First-principles data

Compound	System	Theory	Remark	Result
gaseous 2,2,6,6-tetramethyl-3,5-heptanedione (enol) (Hthd)	C atom (bonded to 3 H and C; C-C 1.54 Å; the lower in binding energy of 2 such; one of 3 alike), molecule in vacuo	r2SCAN ΔSCF on r2SCAN+rVV10 geometries	-	core-level C 1s binding energy (from the vacuum level, calibrated to one measured line) 290.37 eV; core-level C 1s binding-energy shift (relative to C bonded to 4 H in gaseous CH4) -0.47 eV; initial-state part of the C 1s shift (relative to C bonded to 4 H in gaseous CH4) 0.43 eV; final-state (screening) part of the C 1s shift (relative to C bonded to 4 H in gaseous CH4) -0.90 eV
initially bare TiN(100), after replacing 8.4 N per nm² by 2 O each	A = 0.71 nm² per surface cell	r2SCAN+rVV10	a rebuilt layer, which a real surface needn't reach; from a provisional projection	mean ICOHP of the intact back bonds to N before the modification (surface Ti bonded to 1 O of the added atoms) -3.11 eV; mean ICOHP of the intact back bonds to N after the modification (surface Ti bonded to 1 O of the added atoms) -3.27 eV
decomposition of adsorbed cyclo[CH(SiCl)CHCHCHCH] to adsorbed cyclo[CH(Si)CHCHCHCH] and adsorbed Cl on Si-terminated IrSi(011) (cell axes b < a < c)	-	harmonic transition-state theory on rev-vdW-DF2	this method missed its lab check on barriers; the saddle is mainly another motion than the bond's breaking	log10 of the forward rate constant in s⁻¹ (200 °C) 5.8; log10 of the forward rate constant in s⁻¹ (300 °C) 7.2; log10 of the forward rate constant in s⁻¹ (400 °C) 8.2; log10 of the backward rate constant in s⁻¹ (300 °C, per site at unit coverages) 7.5
polar orthorhombic (Pca21) HfO2 with Sn on 12.5% of the cation sites	stress-free, one quasi-random Hf28Sn4O64 cell, single domain, axis 1 the long one and 3 along the polarization as counted from fluorite	LDA	not checked against measurements	elastic constant C11 383 GPa; elastic constant C22 408 GPa; elastic constant C33 392 GPa; elastic constant C23 134 GPa; elastic constant C13 111 GPa; elastic constant C12 155 GPa